Simulation summary

Within PBE+U, Pb2FeO3F (P4/nmm, #129) is found to have a maximum atom-resolved spin moment of 4.220 μB.
SnGe3Si2N8 (Imm2, #44) (+2% isotropic strain within the (001) plane) was studied in GGA-PBE, where its hole effective mass (harmonic mean over directions) equals 0.924 m0.
Within HSE06@PBE, a sheet of PbSnCl4 (+4% uniaxial strain along a shortest lattice vector, other dimensions held) (remark: doubtful: the step to a band edge, which was taken from another method's bands, may not hold here) is found to have a theoretical electronic band gap of 3.3 eV.
Within HSEsol, Sr4MoWCr2O12 (I4/mmm, #139) (remark: not the ground state; doubtful) is found to have a maximum atom-resolved spin moment of 2.718 μB.